Simulation summary

Within DFT (r2SCAN), WPd<sub>2</sub>Ag (space group P4/mmm) (-0.75% equibiaxial strain in (001)) is found to have a lowest optical phonon at the zone centre (negative if imaginary) of 86.57 cm⁻¹. Al<sub>3</sub>GaC<sub>2</sub>O<sub>2</sub> (space group Fmm2) (+0.8% [010] uniaxial strain) was studied in DFT (r2SCAN), where its longest distance from Ga to its first shell of neighbours equals 1.905 Å and its mean transverse strain equals -0.232 %. MoNi2 (space group Immm) (on the lattice of MoPt2) was studied in hybrid DFT (HSE06), where its density of states within about 0.2 eV of the Fermi level equals 0.580 states/eV per atom and its mean Fermi velocity equals 4.974 10⁵ m/s. Within PBE0, tetragonal ordered CdS$_{0.25}$Se$_{0.25}$Te$_{0.5}$ (space group P-42m, #111) (sheared by +4.5% between the [001] and [100] axes) is found to have a calculated smallest direct gap of 1.786 eV. Within DFT (r2SCAN), TaNb<sub>2</sub>Ag<sub>6</sub>In<sub>3</sub> (space group Cmmm) (remark: without LO-TO splitting) is found to have a highest zone-center phonon frequency of 186 cm-1. cubic perovskite SrFeO<sub>3</sub> was studied in PBEsol+DMFT, where its largest lasting moment of a d shell in the paramagnet equals 3.704 μB and its largest instantaneous moment of a d shell equals 3.872 μB. AlTe (space group R3m) was studied in rev-vdW-DF2, where its lowest optical phonon at the zone centre (negative if imaginary) equals 47.91 cm⁻¹, its mean lattice thermal conductivity at 300 K equals 12.86 W/(m K), its lattice thermal conductivity across the c axis at 300 K equals 18.46 W/(m K) and its mean lattice thermal conductivity at 300 K with a single isotope of each element equals 14.23 W/(m K). Al<sub>2</sub>CO (space group I-42d) was studied in DFT (PBEsol), where its formation energy equals -1.27 eV/atom. WPtS3Se (space group P3m1) was studied in DFT (PBEsol) (remark: doubtful: it includes the strain energy of another functional's geometry), where its formation energy equals -0.44 eV/atom. Within hybrid DFT (HSE06), Pd<sub>2</sub>PtAu (space group P4/mmm) (keeping the Pd<sub>2</sub>CoAu lattice) is found to have a density of states within about 0.2 eV of the Fermi level of 0.890 states/eV per atom and a mean Fermi velocity of 4.110 10⁵ m/s. CuBiZrS<sub>4</sub> (space group Imma) was studied in DFT (PBEsol), where its formation energy equals -0.87 eV/atom. GaAl<sub>4</sub>N<sub>5</sub> (space group I4/m) (under an applied pressure of 8 GPa) was studied in DFT (r2SCAN), where its lowest optical phonon at the zone centre (negative if imaginary) equals 265.2 cm⁻¹, its mean lattice thermal conductivity at 300 K equals 39.81 W/(m K), its lattice thermal conductivity across the c axis at 300 K equals 40.02 W/(m K), its lattice thermal conductivity along the c axis at 300 K equals 39.40 W/(m K) and its mean lattice thermal conductivity at 300 K with a single isotope of each element equals 40.19 W/(m K). Within PET-OMat-S (machine-learned potential), Ga<sub>2</sub>Al<sub>4</sub>AsSb<sub>5</sub> (space group P3m1) is found to have a formation energy of -0.18 eV/atom. Within DFT (LDA), MgCd<sub>2</sub>Te<sub>3</sub> (space group P-3m1) is found to have a calculated band gap of 0.00 eV. Within GFN1-xTB (tight binding), MgBi<sub>2</sub>Te<sub>4</sub> (space group R-3m) (+2.4% shear, axes [0001] and [1-100]) is found to have a lowest optical phonon at the zone centre (negative if imaginary) of 23.79 cm⁻¹. MgZr<sub>2</sub>C (space group R3m) (keeping the MgTi<sub>2</sub>C lattice) was studied in hybrid DFT (HSE06), where its density of states within about 0.2 eV of the Fermi level equals 0.573 states/eV per atom and its mean Fermi velocity equals 3.264 10⁵ m/s. Within hybrid DFT (HSE06), Mg<sub>6</sub>AgGa<sub>2</sub> (space group P-62m) is found to have a density of states within about 0.2 eV of the Fermi level of 0.297 states/eV per atom. HfZr<sub>4</sub>S<sub>3</sub>Se<sub>7</sub> (space group P3m1) (+3% [11-20] uniaxial strain) was studied in HLE17, where its calculated smallest direct gap equals 0.966 eV. ZrC<sub>2</sub> (space group P6/mmm) (keeping the ZrB<sub>2</sub> lattice) was studied in DFT (PBEsol), where its density of states within about 0.2 eV of the Fermi level equals 0.315 states/eV per atom and its mean Fermi velocity equals 8.202 10⁵ m/s. Zn<sub>4</sub>Se<sub>2</sub>STe (space group Cm) was studied in DFT (r2SCAN), where its formation energy equals -0.77 eV/atom. Within HISS, Sn<sub>2</sub>S<sub>3</sub>Se (space group Ima2) (-1% equibiaxial strain in (001)) is found to have a calculated smallest direct gap of 1.808 eV. Within SOGGA, Ga<sub>4</sub>AlAsP<sub>4</sub> (space group R3m) is found to have a calculated smallest direct gap of 1.313 eV. MgCu<sub>2</sub>SnOSe<sub>3</sub> (space group Cm) was studied in DFT (PBEsol), where its density of states within about 0.2 eV of the Fermi level equals 0.086 states/eV per atom, its shear modulus (Hill average) equals 19.80 GPa, its Young's modulus (Hill average) equals 54.24 GPa, its Poisson's ratio (Hill average) equals 0.369, its longitudinal speed of sound in a polycrystal equals 4.216 km/s and its transverse speed of sound in a polycrystal equals 1.919 km/s. IrPdO<sub>4</sub> (space group Cmmm) (+0.75% equibiaxial strain in (001)) was studied in SevenNet-0 (machine-learned potential), where its energy relative to the unstrained cell equals 0.713 meV/atom and its mean in-plane stress, positive in tension equals 1.379 GPa.